| Formula | Space group | Case | Functional | Remark | Result |
|---|---|---|---|---|---|
| m-hafnium(IV) oxide | - | pair made of an O self-interstitial and an O self-interstitial (O_i–O_i), charge -1, spin 1/2, about C1 symmetry, nucleus: Hf with 7 O at 2.05 to 2.25 Å, 3.02 Å from the atom with the most spin | DFT-HSE06 | this charge is never the stable one; the isotropic part lacks core polarization | isotropic component of the ¹⁷⁷Hf hyperfine tensor -11.4 MHz; ¹⁷⁷Hf dipolar HFC A_dip (A∥ = A_iso + 2A_dip) -0.39 MHz |
| isolated He⁰–Ne⁰ atom pair | - | most stable electronic state found, E = 0 for the dissociated atoms | scalar-relativistic Hartree-Fock | the same calculation in r2SCAN missed its lab check on noble gases' repulsion below 80 eV | two-body interaction energy at 0.6 Å separation 44.43 eV; two-body interaction energy at 0.7 Å separation 32.93 eV; two-body interaction energy at 0.8 Å separation 23.66 eV; two-body interaction energy at 0.9 Å separation 16.20 eV; two-body interaction energy at 1 Å separation 10.82 eV; two-body interaction energy at 1.1 Å separation 7.151 eV |
| a-In-Ga-O (cation ratio In:Ga = 2:1) | - | O atom (bonded to 2 In and 2 Ga; to 3 In and 1 Ga without the defect; 3.42 Å from the defect) at an O vacancy (charge 0; the missing O was bonded to 3 In and 1 Ga; nearest metals In at 1.7 Å, In at 2.0 Å, Ga at 2.2 Å, In at 2.7 Å and Ga at 3.3 Å) | DFT-r2SCAN | such values missed their lab check; a learned potential made the glass; includes a lasting rearrangement of the glass | ¹⁷O quadrupole coupling C_Q (eQV_zz/h) -2.09 MHz; electric field gradient asymmetry parameter 0.19 |
| 3C-SiC | F-43m | Sb on C's site, charge +1, no free-carrier scattering | HSE06 (partly with r2SCAN force constants) + T-matrix and Boltzmann transport | the same calculation in r2SCAN missed its lab check on dopants that give free carriers; the defect's scattering is probably a little low; may not be converged in the phonon mesh | lattice thermal conductivity at 300 K for a defect concentration of 1 × 10¹⁷ cm⁻³ 535 W/m-K; κL at 300 K with 1 × 10¹⁸ defects/cm³ 498 W/m-K; κph (T = 300 K, n_def = 1 × 10¹⁹ cm⁻³) 383 W/m-K; phonon thermal conductivity at 300 K and a defect density of 1 × 10²⁰ cm⁻³ 184 W/m-K |
| Ba-substituted perovskite SrTiO3 (4 Ba on Sr sites per 8 formula units) | - | one quasi-random cell, (001) film clamped to the lattice of SrMoO3, space group Cc | DD-PBE0 on r2SCAN+rVV10 geometries | not checked against measurements; for one orientation of the dopants | calculated energy band gap 3.55 eV |
| alpha-gallium sesquioxide | No. 167 | O-site P (PO), Δμi = 0 for all elements, relative to the elemental phases | r2SCAN with HSE06 band edges | an unsure finite-size correction; not checked against measurements | formation energy ΔEf with the Fermi level at the center of the bandgap 4.94 eV; favoured charge state with the Fermi energy at the middle of the band gap 5 e |
| gaseous MoOI2 | - | - | PBE0-D3(BJ) | - | permanent electric dipole moment 0.22 D; E_HOMO -7.08 eV; calculated HOMO-LUMO gap 3.63 eV; zero-point correction 11.1 kJ mol⁻¹; S° at 298 K 372 J/(mol K) |
| TiSi (titanium monosilicide) | No. 62 | V_Si–B complex, B coordination: 2 Si + 7 Ti | PBEsol on rescaled r2SCAN geometries | not checked against measurements | Eb of interstitial B to the vacancy (no ZPE, Eb > 0 for attraction) 3.64 eV; zero-point-corrected vacancy binding energy E_bind of interstitial B (ZPE from r2SCAN, positive when binding is favorable) 3.68 eV |
| an isolated pair of neutral Na and Tl atoms | - | lowest electronic state found, relative to the separate atoms | scalar-relativistic r2SCAN | not checked against measurements | two-body interaction energy at 0.25 Å separation 8502.4 eV; two-body interaction energy at 0.3 Å separation 5463.9 eV; two-body interaction energy at 0.35 Å separation 3690.9 eV; two-body interaction energy at 0.4 Å separation 2588.8 eV; two-body interaction energy at 0.45 Å separation 1859.9 eV; two-body interaction energy at 0.5 Å separation 1357.6 eV |
| LaPdAs | P63/mmc | r2SCAN structure | DFT-r2SCAN | - | a-axis ρ₀λ figure of merit in the constant-mean-free-path approximation 108 ×10⁻¹⁶ Ω m²; resistivity–mean free path product for transport along c, constant-λ approximation 403 ×10⁻¹⁶ Ω m²; resistivity × mean free path (constant MFP, based on direction-averaged conductivity) 143 ×10⁻¹⁶ Ω m² |
| an N vacancy near the interface of Si3N4 on the polar faces of Al0.25Ga0.75N | - | 1.2 Å into the amorphous Si3N4 from interface 1, the metal face, (0001), of Al0.25Ga0.75N against Si3N4, at a site bonded to 1 Ga + 2 Si | HISS | one site in one model; the same calculation in HSE06 missed its lab check | defect transition level (+3/+1) above EV of Al0.25Ga0.75N 1.45 eV; defect transition level (+1/0) above EV of Al0.25Ga0.75N 3.39 eV |
| Al-terminated θ-CuAl2(001) with one Cu atom 1.0 Å below the surface replaced by N | - | nitrogen relaxes away from the ideal site | r2SCAN+rVV10 on rescaled rev-vdW-DF2 geometries | the same calculation in rev-vdW-DF2 missed its lab check on pure metals; metastable, as a structure with a displaced host atom lies lower | N-on-Cu defect formation energy E_f (chemical potentials: gas-phase NH3 − 3/2 H2 for N, elemental solid for Cu) 0.22 eV |
| gas-phase reaction SiBr2 → SiBr + Br | - | - | a collision-limit estimate on CCSD(T)//PBE0-D3(BJ) with Lindemann falloff | not checked against measurements | log10(k_max / s⁻¹) at 300 °C in 100 Pa N2, with k_max an upper bound on the rate constant -22.2 |
| 2H-MoS2 (P63/mmc) with As on 2.08% of the S sites (7.7×10²⁰ cm⁻³) | - | bulk layered crystal, periodic array of neutral dopants, at the undoped r2SCAN+rVV10 lattice, no spin-orbit coupling | LAK on r2SCAN+rVV10 geometries | not checked against measurements | Fermi velocity relative to that of the undoped band, corrected for supercell zone folding 0.97; spectral weight of the unfolded band at the Fermi surface 90 %; As character of the band at the Fermi surface 3.4 %; host band weight on the substitution site before doping (at the Fermi surface) 0.6 % |
| Zn_Si in NiSi(111) (Ni/Si-terminated, site depth 2.5 Å) | - | cell edges b₀ < a₀ < c₀ | BEEF-vdW on rescaled rev-vdW-DF2 geometries | the same calculation in rev-vdW-DF2 missed its lab check on pure metals | substitution energy of Zn for Si relative to bulk Zn and bulk Si 0.72 eV; segregation energy relative to the equivalent site 4.9 Å below the surface (negative if this site is favored) 0.13 eV |
| gaseous HN(CH3)2 | - | N2 bath gas at 100 Pa, reactant at 10 Pa | unimolecular rate theory on CCSD(T)//PBE0-D3(BJ) | the same calculation in ωB97M-V missed its lab check on main-group rates | upper bound on the total one-step unimolecular decomposition rate constant, as log10(k/s⁻¹), at 100 °C -28.2; upper bound on the total one-step unimolecular decomposition rate constant, as log10(k/s⁻¹), at 200 °C -18.4; upper bound on the total one-step unimolecular decomposition rate constant, as log10(k/s⁻¹), at 300 °C -12.1; upper bound on the total one-step unimolecular decomposition rate constant, as log10(k/s⁻¹), at 400 °C -7.8; temperature for an upper-limit total one-step unimolecular decomposition rate of 0.01 s⁻¹ 625 °C |
| a-InGaZnO (In:Ga:Zn = 5:1:6) | - | O atom (bonded to 1 In and 3 Zn; 3.18 Å from the defect) at an O vacancy (charge +2; the missing O was bonded to 2 In and 2 Zn; nearest metals Zn at 1.9 Å, In at 2.2 Å, In at 2.3 Å, Zn at 2.6 Å and Ga at 3.2 Å) | LAK on r2SCAN geometries | such values missed their lab check; a learned potential made the glass; the sign means little, as η is near 1 | ¹⁷O quadrupole coupling C_Q (eQV_zz/h) 2.79 MHz |
| baddeleyite (zirconium(IV) oxide) | - | pair made of an O vacancy defect and O-site Cl (VO–ClO), charge -2, spin 1/2, on the O site with 4 Zr at a mean 2.21 Å and the O site with 3 Zr at a mean 2.09 Å, about C1 symmetry, nucleus: Zr with 7 O at 2.05 to 2.40 Å, 5.65 Å from the atom with the most spin | DFT-HSE06 | hardly checked against measurements for such a metal; the orbital term is left out, and may be large; the isotropic part lacks core polarization | ⁹¹Zr anisotropic hyperfine coupling constant b (A∥ = a + 2b) 0.70 MHz |
| *CNH2 → *CNH + *H on C54-TiSi2(111) (Si-terminated) | - | - | RPBE//rev-vdW-DF2 | - | activation energy (Ea) relative to the adsorbed reactant state 1.04 eV |
| Sc3MgRu2 | P4/mmm | r2SCAN structure | r2SCAN with spin–orbit coupling + Boltzmann transport with a constant mean free path | the same calculation in r2SCAN missed its lab check | weak-field ordinary Hall coefficient at 295 K with the magnetic field along the a axis 4.43 ×10⁻¹⁰ m³/C; RH (ordinary, B → 0, B ∥ c, T = 295 K, negative if electron-like) 0.044 ×10⁻¹⁰ m³/C; direction-averaged initial slope dρ_H/dB of the ordinary Hall resistivity at 295 K (negative if electron-like) 2.97 ×10⁻¹⁰ m³/C |
| Hf0.5Zr0.5O2 (polar orthorhombic Pca2₁) doped with Mg on 3.12% of the cation sublattice and charge-balanced by vacancies on 1.56% of O sites | - | lattice-matched to the polar phase's (001) plane under -2% biaxial strain, own minimum-energy orientation, cation disorder from a single Zr16Hf15MgO63 SQS | HSE06 on r2SCAN+rVV10 geometries | not checked against measurements | calculated energy band gap (counting any defect levels) 5.30 eV |
| Si3H8* dissociation to SiH3SiH2* and SiH3* on the silicon-terminated hexagonal MoSi2(10-11) surface | - | - | rev-vdW-DF2 | this method missed its lab check; a lower path, on which other bonds change too, may exist; further bonds break past the saddle | activation energy (Ea) relative to the adsorbed reactant state 1.07 eV; saddle-point energy with respect to the gaseous reactant 0.55 eV |
| the gas-phase dissociation Rh(acac)(CO) → Rh(CO) + acac | - | acac: acetylacetonato | PBE0-D3(BJ)//ωB97X-D3(BJ) | not checked against measurements | bond dissociation energy D_0 3.42 eV |
| N on O's site in amorphous InGaZnO4 of low density (4.75 g/cm³) | - | at an O site originally bonded to Ga at 1.81 Å, In at 2.05 Å, In at 2.21 Å | DFT-HSE06 | a learned potential made the glass; not checked against measurements, and a related check on crystals missed; the RPA puts such levels lower in energy; one site in one model; may include the glass's own relaxation | (+1/-1) charge transition level below the CBM 1.24 eV |